- α-cristobalite SiO2(101) with 4.9 single silanols per nm², band of the O-H stretch of weakly hydrogen-bonded OH bonded to Si (the higher in wavenumber of 2 such; 2 modes per cell) at the reacting site before the step O-SiMe3* + ZrCl4 → O-ZrCl3* + SiMe3Cl (earlier: SiMe3(NMe2) binds at O-H and loses NMe2 as HNMe2), 1.6 nm² cell: r2SCAN+rVV10 (remark: not checked against measurements) per-cell infrared absorption intensity for light polarized normal to the surface 2.1 km/mol
- amorphous indium zinc oxide with an atomic In:Zn ratio of 1:2, O atom (bonded to 1 In and 3 Zn; to 2 In and 2 Zn without the defect; 2.67 Å from the defect) at an O vacancy holding two H (charge 0; as two H on metals; the missing O was bonded to 2 In and 1 Zn; nearest metals Zn at 1.8 Å, In at 1.9 Å, In at 2.4 Å, In at 3.1 Å and Zn at 3.6 Å): DFT (r2SCAN) (remark: not checked against measurements; a learned potential made the glass; with the core hole its sign may differ) initial-state O 1s binding energy relative to the average for oxygen in the defect-free film -0.37 eV, change in the atom's initial-state O 1s binding energy on introducing the defect -0.48 eV
- amorphous indium zinc oxide with an atomic In:Zn ratio of 2:1, O atom (bonded to 2 In and 2 Zn; 2.95 Å from the defect) at an O vacancy (charge +2; the missing O was bonded to 4 In and 1 Zn; nearest metals Zn at 2.3 Å, In at 2.4 Å, In at 2.4 Å, In at 2.5 Å and In at 2.8 Å): DFT (r2SCAN) (remark: not checked against measurements; a learned potential made the glass; includes a lasting rearrangement of the glass; without the cell's charged background, about 0.2 eV higher per unit of positive charge; with the core hole its sign may differ) initial-state O 1s binding energy relative to the average for oxygen in the defect-free film 0.65 eV, change in the atom's initial-state O 1s binding energy on introducing the defect 0.51 eV
- surface reaction SiH₂Cl₂_ad → SiHCl₂_ad + H_ad on Si-terminated NbSi₂(101̄2) in the presence of 16.3 coadsorbed F per nm², A = 1.53 nm²: RPBE//rev-vdW-DF2 (remark: the surface itself rearranges; the layer rearranges into a higher form than its reference, and a lower one may exist; an adsorbed state may be short-lived; the layer has a lower arrangement that the search missed; counts from the reactant's rearranged layer; may include a further rebuilding of the surface; no saddle, and the path may rise further; the top lies below the separated reactants or products) height of the proposed path's energy maximum above the individually adsorbed products -0.37 eV
- Si(100)-(2×1) with every dimer capped by one OH and one H, the OH groups aligned on one side of the row, C atom (in a molecule with no bond to the surface; bonded to H, C and N; C-C 1.37 Å, C-N 1.38 Å) of intact adsorbed imidazole, θ = 0.85 nm⁻²: PBEsol ΔSCF on r2SCAN+rVV10 geometries (remark: not checked against measurements; the surface is metastable, as it has a lower form) core-level C 1s binding-energy shift (relative to C bonded to H, C and N in gaseous imidazole, 1.37 and 1.37 Å from its heavy neighbours) -0.20 eV
- a C vacancy with added 2 H near the interface of SiO2 on the polar faces of 4H-SiC, 3.8 Å into the 4H-SiC from interface 1, the Si face, (0001), of 4H-SiC against SiO2: HISS (remark: one site in one model; a metastable level in HSE06; the same calculation in HSE06 missed its lab check) trap energy E_T − E_V for the 0/-1 transition, with E_V of 4H-SiC 3.40 eV, trap energy E_T − E_V for the -1/-2 transition, with E_V of 4H-SiC 3.41 eV
- amorphous Ga-Zn oxide (Ga:Zn = 5:1), Ga atom (bonded to 5 O; 3.27 Å from the defect) at an O vacancy holding one H (charge -1; as H on metal; the missing O was bonded to 3 Ga; nearest metals Ga at 1.6 Å, Ga at 1.7 Å, Ga at 2.1 Å, Ga at 3.2 Å and Ga at 3.6 Å): DFT (r2SCAN) (remark: such values missed their lab check; a learned potential made the glass; metals trap two of the electrons) ⁷¹Ga QCC (C_Q) -14.9 MHz, η (EFG) 0.31
- amorphous indium zinc oxide with an atomic In:Zn ratio of 5:1, O atom (bonded to 4 In; 3.23 Å from the defect) at an O vacancy (charge +2; the missing O was bonded to 2 In and 1 Zn; nearest metals Zn at 2.3 Å, In at 2.3 Å, In at 2.5 Å, Zn at 3.0 Å and Zn at 3.1 Å): LAK on r2SCAN geometries (remark: such values missed their lab check; a learned potential made the glass) C_Q (e²qQ/h) of ¹⁷O -2.34 MHz
- layered hexagonal (held flat) GaN with Be on 8.33% of the cation sites and Zr on 8.33% of the cation sites, stress-free, one quasi-random Ga40Be4Zr4N48 cell: r2SCAN+rVV10 effective number of nearest neighbors of Ga 3.5, mean bond length of gallium atoms 1.939 Å, effective number of nearest neighbors of Be 3.0, mean bond length of beryllium atoms 1.756 Å, effective number of nearest neighbors of Zr 4.2, mean bond length of zirconium atoms 2.063 Å
- a free-standing (110) film of 6 cation layers cut from rutile (P42/mnm) TiO2, 2×1 cell, bare, doped with 1 Zn for Ti and 1 O vacancy per 38 Å² cell, dopants in the outermost cation layer: r2SCAN+rVV10 (remark: this method missed its lab check) dopant segregation energy referenced to the mid-film site, negative when segregation is favored -0.422 eV per Zn
- O_N at a two-Si-backed N dangling-bond site near the Si₂N₂O/Si(001) interface, in the amorphous Si₂N₂O, 0.4 Å away from interface 1: hybrid DFT (HSE06) (remark: one site in one model) net spin magnetic moment in charge state +2 0.00 μ_B, shortest bond distance from the O atom, to a neighbouring Si, charge state +2 1.616 Å, Q(O) from IAO analysis, charge state +2 -0.87 e
- zinc-blende InSb in F-43m, Nb on In's site: r2SCAN+rVV10 (remark: the spin is unsure; a lower state may be missing) number of singly occupied orbitals in the +1 charge state 1, Nb local moment for q = +1 (PAW sphere) 0.83 μ_B